Simulation summary

InGa3Al2P6 (Pmm2), neutral P vacancy (site 6 of 6), 24-atom cell, from the pure elements / WC (remark: doubtful: it includes the strain energy of another functional's geometry) / E_f 3.30 eV
Ta5Mo3 (Pmm2), neutral Mo vacancy (next to 4 Mo and 4 Ta), 32-atom cell / MS-PBEl / N(E) within ~0.4 eV of EF 0.884 states/eV per atom